Calculated properties

crystal	symmetry	case	theory	remark	substitution energy [eV]
BeSe (beryllium selenide)	No. 129	antimony dopant on a selenium site (SbSe), 1 in 16	r²SCAN-L	doubtful: it includes the strain energy of another functional's geometry	3.06
MgScAu2Si2 (magnesium scandium gold silicide)	No. 38	tin dopant on a silicon site (SnSi), 1 in 8	MACE-MPA-0 (machine-learned potential)	-	0.47
AuY2P2O	No. 12	chlorine dopant on an oxygen site (ClO), 1 in 6	SevenNet-0 (machine-learned potential)	-	2.88
BaP3	C2/m	Sb substituting for P (3-fold site), 1 in 24	r²SCAN+rVV10	-	0.75
Ga2AlAs3 (gallium aluminum arsenide)	No. 9	carbon dopant on an arsenic site (CAs) (site 3 of 3), 1 in 24	MS-PBEl	doubtful: it includes the strain energy of another functional's geometry	2.60
intermetallic MgYCu	No. 57	gold dopant on a magnesium site (AuMg), 1 in 8	AM05	doubtful: it includes the strain energy of another functional's geometry	-1.28
Cd7Se3Te4	R3m	As substituting for Te (site 1 of 4), 1 in 12	SevenNet-l3i5 (machine-learned potential)	-	1.02
RuO2 (ruthenium oxide)	No. 136	bromine dopant on an oxygen site (BrO), 1 in 16	TPSS	doubtful: it includes the strain energy of another functional's geometry	3.90
Pd2Te3	R-3c	S substituting for Te, 1 in 18	PBEsol	-	0.33
Si2CN4	No. 7	magnesium dopant on a silicon site (MgSi), 1 in 8	SCAN	doubtful: it includes the strain energy of another functional's geometry	4.36
stannite SnCdCu2S4	No. 121	bismuth dopant on a cadmium site (BiCd), 1 in 4	r2SCAN	-	2.51
MgHfCu4	F-43m	Pd substituting for Cu, 1 in 16	r2SCAN	-	-0.71
SrAu3Si2 (strontium gold silicide)	No. 2	tin dopant on a silicon site (SnSi) (6-fold site), 1 in 8	HSE06	-	-0.31
Pb7S4Se3	No. 1	tellurium dopant on a selenium site (TeSe) (site 2 of 3), 1 in 6	r²SCAN+rVV10	-	0.76
Mn4Fe3Ni5	Cm	Al substituting for Ni (site 5 of 5), 1 in 15	r2SCAN	not the ground state	-0.32
intermetallic TaMo15	No. 221	tungsten dopant on a molybdenum site (WMo) (site 2 of 4), 1 in 30	PBEsol	-	-0.01
intermetallic ZrNi4Ag	No. 216	copper dopant on a silver site (CuAg), 1 in 4	r²SCAN+rVV10+SOC	-	-0.07
YAlN2 (yttrium aluminum nitride)	No. 33	lead dopant on an yttrium site (PbY), 1 in 8	LDA	doubtful: it includes the strain energy of another functional's geometry	5.19
L10 RhV	-	germanium dopant on a rhodium site (Ge_Rh), 1 in 16	r2SCAN	-	-0.15
Cs2TiF6	Fm-3m	Sb substituting for Ti, 1 in 4	PBEsol	-	6.80
ScIn2Hf4N7	C2/m	Ge substituting for In, 1 in 4	r2SCAN	-	0.80
SrCl4	P-1	I substituting for Cl (site 3 of 4), 1 in 24	PBEsol	-	-0.34
BaIrO3 (barium iridium oxide)	No. 15	potassium dopant on a barium site (KBa) (10-fold site), 1 in 6	HSE06	doubtful: it includes the strain energy of another functional's geometry	3.55
YCaO2Cl	No. 12	bromine dopant on a chlorine site (BrCl), 1 in 6	r2SCAN	-	0.39